First-principles data

Zr₃CN₂ (No. 187) | PBEsol | density of states within about 0.4 eV of the Fermi level: 0.261 states/eV per atom
Y₂CaO₄ (No. 63) | LDA | electron effective mass: 0.81 m_e
ScSe₂ (No. 2), two-dimensional structure, 3-layer slab | HSE06+D3 | theoretical smallest direct gap: 2.602 eV | hole mass (harmonic mean over directions): 1.174 m_e
SnWS₂Se₂ (No. 187), point defect In_Sn, 1 out of 4 | HSE06+D3(BJ) | density of states within about 0.4 eV of the Fermi level: 0.163 states/eV per atom
MoNb₂Ta₅C₈ (No. 6) | r²SCAN+SOC (remark: doubtful: it includes the strain energy of another functional's geometry) | energy of mixing from Ta3NbC4 and NbMo3C4 in the Fmm2 structure: 3.186 meV/atom
TiMn₂AgLiSe₆ (No. 149) | r2SCAN | density: 5.448 g/cm³ | mean distance to the nearest neighbour: 2.605 Å | lattice constant a: 6.411 Å | lattice constant c: 6.392 Å | mean distance from Ag to its 6 nearest neighbours: 2.814 Å | mean distance from Li to its 6 nearest neighbours: 2.718 Å
CsGeO₆I (No. 149), point defect V_O (q = 0), relative to the pure elements, supercell of 27 atoms | SCAN+rVV10 (remark: doubtful: it includes the strain energy of another functional's geometry) | formation energy: 1.76 eV
Ga₂InBAs₄ (No. 160), point defect Hg_In, 1 out of 4 | HSE12s | density of states within about 0.4 eV of the Fermi level: 0.077 states/eV per atom
Zn₃Cd₂Be₂S₇ (No. 8), point defect V_Be (q = 0) (site 1 of 2), relative to the pure elements, supercell of 42 atoms | HSE06 (remark: doubtful: it includes the strain energy of another functional's geometry) | formation energy: 5.31 eV
NiRh₂ (101̄0) (No. 164), 9.1 Å slab | HSE06 (remark: doubtful: the run may have ended in a false, metastable or unconverged electronic or spin state) | work function: 4.60 eV
Zr2N2O (I4/mmm), (100) surface, 12.0 Å film | r²SCAN+rVV10 | theoretical smallest direct gap: 2.756 eV
CuPt₅ (1 0 0) (No. 12), 11.6 Å slab | HSE06 (remark: doubtful: it includes the strain energy of another functional's geometry) | surface energy: 1.92 J/m2
TlOsO₃ (No. 148) | SevenNet-l3i5 (machine-learned potential) | volume: 18.2 Å³/atom
Al₃Ra₂BaSi₃H₃ (No. 146) | PET-MAD-S 1.6 (machine-learned potential) | formation energy: -0.44 eV/atom
TiVAl2 (P4/mmm), Sc substituting for Ti, 1 in 9 | PBEsol | density of states within about 0.4 eV of the Fermi level: 0.793 states/eV per atom
Pt₃RhZr₂Si₄ (No. 115) | r2SCAN | density of states within about 0.4 eV of the Fermi level: 0.232 states/eV per atom
WPt3Ni (C2/c), (001) surface, 8.8 Å film | WC (remark: doubtful: it includes the strain energy of another functional's geometry) | surface energy: 2.48 J/m2
C3N (Cmmm), Si substituting for C (site 2 of 2), 1 in 24 | HSE06+D3(BJ) (remark: doubtful: the cell isn't fully relaxed) | theoretical gap between filled and empty levels: 0.185 eV
WO3 (P4/nmm), Ir substituting for W, 1 in 8 | HSE06 (remark: doubtful) | theoretical widest gap near the Fermi level: 0.702 eV [measured: WO3 (P21/c): band gap 2.8 eV (n-type)]
InCuSc (101̄0) (No. 189), 12.7 Å slab | PBEsol | surface energy: 1.61 J/m2
CsRbPtC2 (P3m1), (11-20) surface, 8.2 Å film | r2SCAN | surface energy: 0.36 J/m2
Ru₂WSi, slab model of the (110) surface, ~8 Å thick, indexed on the ordered crystal's axes, outermost Ru replaced by Fe | PBEsol+DMFT | theoretical band gap: 0.00 eV
InGeS₃ (No. 12) | MACE-MPA-0+D3(BJ) (machine-learned potential) | formation energy: -0.47 eV/atom
MoNb₄CN₄ (No. 156), point defect V_Mo (q = 0), 40 atoms/cell | MS-PBEl | density of states within about 0.4 eV of the Fermi level: 0.291 states/eV per atom
CdCN₂ (No. 166), point defect Ge_C, 1 out of 16 | HSE06 | theoretical widest gap near the Fermi level: 2.866 eV | theoretical gap between filled and empty levels: 2.866 eV
Rh₃S₈ (No. 148), point defect Br_S (4-fold site), 1 out of 24 | LAK (remark: doubtful: it includes the strain energy of another functional's geometry) | substitution energy: 1.03 eV
NaCl (Immm), Se substituting for Cl, under +0.75% of biaxial strain in the (110) plane, 1 in 16 | PBE0@PBE | theoretical widest gap near the Fermi level: 3.270 eV | theoretical gap between filled and empty levels: 2.306 eV | net spin moment of the cell: 1 μB | largest spin moment on one atom: 0.345 μB [measured: undoped NaCl (rock-salt, Fm-3m): band gap 8.5 eV (approximate)]
ordered Ba₀.₇₅Ca₀.₂₅Te (No. 65) | PET-MAD-S 1.6 (machine-learned potential) | bulk modulus: 33 GPa
AlRuO₄ (No. 14), point defect N_O (next to 2 Al and 1 Ru), 1 out of 24 | r²SCAN+D3(BJ)-ATM (remark: doubtful: the cells may be in different spin or electronic states, so their differences needn't come from the stated change) | density of states within about 0.4 eV of the Fermi level: 0.248 states/eV per atom | spin polarisation near the Fermi level: 18.11 % | net spin moment of the cell: 14.59 μB | largest spin moment on one atom: 1.649 μB
AlCuGe (1 1 0) (No. 216), 6.1 Å slab | r2SCAN | mean distance to the nearest neighbour: 2.481 Å | distance between the film's outermost nuclei: 4.275 Å | shortest distance between two atoms: 2.448 Å
SrRhZn (Pnma), (010) surface, 9.0 Å film | optB88-vdW | work function: 3.31 eV
Al₆NiIrRu₄ (No. 99), point defect V_Al (q = 0) (site 1 of 6), 48 atoms/cell | r2SCAN | mean outward shift of the defect site's first shell of neighbours: -0.055 Å | largest shift of a host atom: 0.111 Å